DFT results

r2SCAN+rVV10 predicts that C₃H₆S₄ (P2₁/c) has a bulk modulus divided by modulus of rigidity of 1.81, a longitudinal acoustic velocity of 3.70 km s⁻¹, a shear sound velocity of 2.09 km s⁻¹, an average acoustic velocity of 2.32 km s⁻¹, a Debye temperature (Θ_D) of 302 K and a theoretical minimum κ_L of 0.84 W/(m·K).

r2SCAN+rVV10 gives BaRu2Sb2 (I4/mmm) a L* of 74, an a* coordinate in CIELAB color space of -4, a CIE 1976 b* coordinate of 12 and a C* of 13.

r²SCAN gives Cu₂Pt₉Rh (P4/mmm) an average QTAIM atomic volume of Rh of 13.3 Å3, an average QTAIM atomic volume of Pt of 15.8 Å3 and an average QTAIM atomic volume of Cu of 9.9 Å3.

r2SCAN+rVV10 predicts that BaSrPt (C2/m) has an imaginary dielectric function ε_2 (interband only) at 0.5 eV of 35, an imaginary dielectric function ε_2 (interband only) at 0.75 eV of 25, an imaginary dielectric function ε_2 (interband only) at 1 eV of 18, an imaginary dielectric function ε_2 (interband only) at 1.25 eV of 15, an imaginary dielectric function ε_2 (interband only) at 1.5 eV of 13 and an imaginary dielectric function ε_2 (interband only) at 2 eV of 6.1.

r2SCAN+rVV10 gives C26H24Cd2N6O14 (P-1) a bulk modulus divided by modulus of rigidity of 1.91, a longitudinal acoustic velocity of 3.19 km s⁻¹, a shear sound velocity of 1.77 km s⁻¹, an average acoustic velocity of 1.97 km s⁻¹, a Debye temperature (Θ_D) of 269 K and a theoretical minimum κ_L of 0.78 W/(m·K).

r²SCAN predicts that NiPd (Cmcm) has a density of electronic states at ε_F of 1.28 per eV per atom.

r²SCAN predicts that Au₂Sc₂Y (P4/mbm) has an imaginary dielectric function ε_2 (interband only) at 3 eV of 6.7 and an imaginary dielectric function ε_2 (interband only) at 5 eV of 6.9.

r²SCAN gives VScC₂ (P6₃/mmc) an elastic constant C11 of 408 GPa, an elastic constant C12 of 141 GPa, an elastic constant C13 of 103 GPa, an elastic constant C33 of 418 GPa and an elastic constant C44 of 165 GPa.

r²SCAN predicts that ZnRuFeMo (F4̄3m) has an unscreened free-carrier plasma energy ħω_p of 2.38 eV, a lowest plasmon energy ħω_pl of 15.85 eV, an opaque-surface solar absorptance α_sol of 38 %, a T_vis of a 10 nm film of 13 % and an average interband ε₂ between 800 and 2500 nm of 55.

r2SCAN shifted to the HSE06 gap gives K₄Ni(N₃)₆·2H₂O (P1̄) a RI (long-wavelength limit) of 1.75, an optical permittivity ε_opt of 3.07, a refractive index at 589 nm of 1.79, a long-wavelength birefringence of 0.492, a Δn at 589 nm of 0.536 and a V_d of 27.

r²SCAN gives BaZn2(PO4)2 (R-3) an in-plane (ab) electron effective mass of 0.44 m₀ and a c-axis electron effective mass of 0.60 m₀.

r2SCAN+rVV10 predicts that PaHg₂Tl₂I₆ (C2/m) has a d_NN(Pa–I) of 3.03 Å, a d_NN(Tl–I) of 3.42 Å and a d_NN(Hg–I) of 3.65 Å.

r²SCAN gives AlMoSi (P3₂12) a shear modulus G of 132 GPa, an elastic modulus of 322 GPa, a Poisson ratio of 0.22, a calculated density of 5.90 g/cm^3, a modulus of hydrostatic compression of 189 GPa and a universal anisotropy index A^U of 0.18.

r2SCAN shifted to the HSE06 gap predicts that Cr₁₂Ga₂Zn₃Se₂₄ (I4̄m2) has a RI (long-wavelength limit) of 3.09, an optical permittivity ε_opt of 9.55, a refractive index at 589 nm of 3.68, a long-wavelength birefringence of 0.002, a Δn at 589 nm of 0.033 and an optical absorption edge at 1 μm⁻¹ (direct transitions only) of 1.43 eV.

r²SCAN gives CuFeGe₄ (I4/mcm) an average QTAIM atomic volume of Fe of 11.3 Å3, an average QTAIM atomic volume of Cu of 12.4 Å3 and an average QTAIM atomic volume of Ge of 16.3 Å3.

r2SCAN+U predicts that NiMgBaF₇ (P2₁/c) has a m(Ni) of 0.91 μB.

r2SCAN+rVV10 gives Ca₃SbAs (Pmmn) an electric field gradient V_zz at Sb of -9.46 ×10²¹ V/m², a Sb-site field-gradient asymmetry parameter of 0.36, a Sb quadrupolar coupling constant C_Q (absolute value) of 124 MHz, a highest ν_NQR(Sb) of 36.4 MHz, an electric field gradient V_zz at As of -2.76 ×10²¹ V/m² and an As-site field-gradient asymmetry parameter of 0.63.

r2SCAN+rVV10 shifted to the HSE06 gap predicts that Ga₄MnHgSe₈ (C2) has a refractive index n along [010] at λ = 589 nm of 2.89, a RI at 589 nm (almost normal to the bc plane) of 2.93 and a refractive index n_c at 589 nm of 2.95.

r2SCAN+rVV10 gives LiTl2ScCl6 (Fm-3m) a density-of-states mass of conduction electrons of 8.8 m₀, an effective density of states for electrons at room temperature of 6.6e+20 cm⁻³, an energy separation to the next conduction band of 0.00 eV, a hole effective mass m_h* of 1.6 m₀, a hole DOS effective mass of 8.2 m₀ and an effective density of states at the valence band edge at room temperature of 5.9e+20 cm⁻³.

r²SCAN predicts that SrCa2Mg (P4/mmm) has a worst-axis ρ_0λ of 16.0 ×10⁻¹⁶ Ω m².

r²SCAN predicts that ZrIrCu2 (I4/mmm) has a shear modulus G of 60.9 GPa, an elastic modulus of 165 GPa, a Poisson ratio of 0.35, a calculated density of 11.7 g/cm^3, a modulus of hydrostatic compression of 183 GPa and a universal anisotropy index A^U of 1.0.

r²SCAN gives GaCu₂NiY (Imm2) a reflectance (λ = 450 nm) of 60 %, a reflectance (λ = 550 nm) of 61 %, a reflectance (λ = 633 nm) of 65 % and a reflectance (λ = 650 nm) of 66 %.

r2SCAN+rVV10 shifted to the HSE06 gap gives CsTbCdSe3 (Cmcm) a n (E ∥ a, λ = 589 nm) of 2.50, a refractive index n along [010] at λ = 589 nm of 2.36 and a refractive index n_c at 589 nm of 2.52.

r²SCAN predicts that Pt₉FeTa₂ (P4/mmm) has a Ta 5d orbital occupancy per atom of 3.8, a centroid of the occupied Ta 5d PDOS (E_F = 0) of -4.55 eV, a Fe 3d orbital occupancy per atom of 6.4, a centroid of the occupied Fe 3d PDOS (E_F = 0) of -3.73 eV, a Pt 5d orbital occupancy per atom of 8.9 and a centroid of the occupied Pt 5d PDOS (E_F = 0) of -4.23 eV.

r²SCAN gives Sr2Pt4CuAl3 (P-4m2) a calculated energy band gap of 0.00 eV.

r2SCAN+rVV10 predicts that CsBSe₂ (C2/c) has a ΔE_f of -0.79 eV atom⁻¹.

r²SCAN predicts that olivine Mg₂GeO₄ has an effective mass of holes in the a direction of 1.6 m₀, an effective mass of holes in the b direction of 2.5 m₀ and a c-axis hole effective mass of 5.5 m₀.

r²SCAN predicts that Mo₂V₁₃ (P1̄) (remark: metallic, and in good metals electrons carry most of the heat) has a bulk modulus divided by modulus of rigidity of 3.00, a longitudinal acoustic velocity of 5.90 km s⁻¹, a shear sound velocity of 2.83 km s⁻¹, an average acoustic velocity of 3.19 km s⁻¹, a Debye temperature (Θ_D) of 396 K and a theoretical minimum κ_L of 1.1 W/(m·K).

r²SCAN gives Cu₈As (I4/mmm) an electric field gradient V_zz at As of -4.75 ×10²¹ V/m², an As-site field-gradient asymmetry parameter of 0.00, an As quadrupolar coupling constant C_Q (absolute value) of 35.7 MHz and a highest ν_NQR(As) of 17.8 MHz.

r2SCAN+rVV10 gives Y6SnSe4 (Cmcm) a V/N of 25.4 Å³ per atom.

r²SCAN predicts that AlAg₃Y₄ (P4/mmm) has a real part of the relative permittivity at 633 nm of -3.7 and an imaginary relative permittivity (2nk) at 633 nm of 14.

r²SCAN gives the Mössbauer signal from 99Ru nuclei in RuFe₃Sr₄O₁₂ (P4/mmm) an isomer shift (IS) at the Ru site relative to Ru metal of 0.11 mm/s, an eQV_zz(Ru) of 0.24 mm/s, an electric field gradient V_zz at Ru of 3.10 ×10²¹ V/m² and a Ru-site field-gradient asymmetry parameter of 0.00.